Calculated properties

When BBr3* → BBr2* + Br* on Mo(111) is calculated with harmonic transition-state theory on r2SCAN+rVV10//rev-vdW-DF2 (remark: the same calculation in rev-vdW-DF2 missed its lab check on barriers; a reactant or product has no intact minimum), the log10 of the rate constant of the forward reaction in s⁻¹ at 200 °C is 12.5, the log10 of the rate constant of the forward reaction in s⁻¹ at 300 °C is 12.5, the log10 of the rate constant of the forward reaction in s⁻¹ at 400 °C is 12.5 and the log10 of the probability of reaction per surface impingement from the gas at 300 °C is 0.0.
When the first intermediate in the aqueous cleavage of the Si-O bond of Si(OSiH3)2(OCH3)-OSiH3 (a cluster model of SiO2) by water (helped by H3PO4) (3 further explicit waters, etchant at 1 mol/L, associative path; at this point: adduct) is calculated with ωB97M-V/SMD//B3LYP-D4, the Wiberg index of the scissile Si–O bond to the leaving group is 0.57, the IAO partial charge of the central Si is 1.86 e and the q_IAO(leaving O) is -1.00 e.
When an S atom (in SH; bonded to H, and to Al of the surface) of reacted H2S (split into SH (on Al) and H (on N)) on bare AlN(10-10) (coverage 1.08 per nm²) is calculated with r2SCAN ΔSCF on r2SCAN+rVV10 geometries (remark: not checked against measurements; other products may be lower), the XPS chemical shift of S 2p3/2 vs. S bonded to 2 H in H2S(g) is -3.52 eV, the initial-state S 2p3/2 chemical shift referenced to S bonded to 2 H atoms in the free H2S molecule is -1.34 eV and the electronic relaxation part of the sulfur 2p3/2 XPS shift, referenced to S attached to 2 H in H2S vapour is -2.18 eV.
We ran r²SCAN on Al substituting for Si at the (211) twin boundary in C11b MoSi2 (one solute atom per 0.85 nm²) (remark: not checked against measurements) and found that its ΔE_seg for the lowest-energy segregation site, bulk MoSi2 substitutional reference (negative = attractive) is -0.67 eV.
We ran PBE0-D3(BJ) on the gas-phase reaction TiCp2(NEtMe)2 → TiCp2(NEtMe) + NEtMe (remark: not checked against measurements) and found that its enthalpy of bond dissociation at 298 K is 166.1 kJ/mol and its reaction entropy change at 298 K, 1 bar is 230 J/(mol K).
We ran ωB97M-V//ωB97X-D3(BJ) on the gas-phase dissociation MoCp2(OH)2⁺ → MoCp2(OH) + OH⁺ (remark: not checked against measurements) and found that its dissociation energy at 0 K is 9.67 eV.
When the HfSe2 monolayer supported on a polar α-In2Se3-like In2S3 monolayer (1×1/1×1 stack, matching strain applied to the polar layer, its polarization P switched away → toward HfSe2) is calculated with optB86b-vdW (remark: not checked against measurements; rough, as the gap is nearly or fully closed), the area-normalised change in total energy is 0.75 meV/Å^2, the variation of the valence band offset (VBO), taken as the edge of HfSe2 minus that of the polar layer is -1.429 eV, the change in the conduction band discontinuity ΔE_c (HfSe2 minus polar layer) is -1.310 eV and the change in the interlayer electrostatic potential offset (mean over HfSe2 atoms minus mean over polar-layer atoms) is 1.385 V.
When Hf–N bond cleavage in Hf(OH)3-NH2 (a cluster model of the oxidized hafnium nitride surface) by F⁻ in aqueous solution (3 additional explicit H₂O, etchant at 1 mol L⁻¹, path starting with binding of the new group at the metal center) is calculated with LC-ωPBE-D3(BJ)/SMD//B3LYP-D4 (remark: this method missed its lab check; includes the metal's uptake of water; the metal may hold too few waters), the Gibbs free energy of association of the separated reactants into the reactant complex at 25 °C is -103.5 kJ/mol, the Gibbs free energy change at 25 °C from the separated reactants to transition state 1 (Hf-F bond-forming step) is -71.0 kJ/mol, the free energy at 25 °C of the intermediate with the bond unbroken and a new non-aqua ligand on the metal centre, relative to the isolated reactants is -140.2 kJ/mol, the G(TS2) − G(separated reactants) for the Hf–N bond-breaking step at 25 °C is -91.8 kJ/mol and the product-complex free energy at 25 °C, referenced to the free reactants is -124.1 kJ/mol.
We ran HSE06 on interstitial O in amorphous In-Ga-Zn oxide (In:Ga:Zn = 4:2:3) (at a site where it rests at charge 0 as a peroxide ion, with O bonded to Zn at 1.91 Å, In at 2.18 Å, and O bonded to In at 2.22 Å, In at 2.28 Å, In at 2.31 Å) (remark: a learned potential made the glass; not checked against measurements, and a related check on crystals missed; the RPA puts such levels lower in energy; one site in one model) and found that its transition level ε(0/−2) measured down from the CBM is 1.08 eV.
When the reaction H2 → H* + H* (on the surface's metal atoms) on ruthenium (0001) surface with an ordered (2×2) oxygen adlayer in hcp hollows at 1/4 monolayer coverage (1.01 nm² of surface per supercell) is calculated with r2SCAN+rVV10, the transition-state Bader charge of the reacting Ru atom is 0.04 e.
When CH2CHCH2* + O* -> CH2CHCH* + OH* on Co (0001) is calculated with optB88-vdW//rev-vdW-DF2 (remark: the same calculation in rev-vdW-DF2 missed its lab check), the E_a relative to separately adsorbed reactants is 1.19 eV.
We ran a collision-limit estimate on PBE0-D3(BJ) on the gas-phase reaction Si(NMe2)3(SMe) → Si(NMe2)3 + SMe (remark: not checked against measurements) and found that its log10 of the upper limit to the high-pressure-limit rate constant (s⁻¹) at 200 °C is -20.6, its log10 of the upper limit to the high-pressure-limit rate constant (s⁻¹) at 300 °C is -13.6 and its log10 of the upper limit to the high-pressure-limit rate constant (s⁻¹) at 400 °C is -8.7.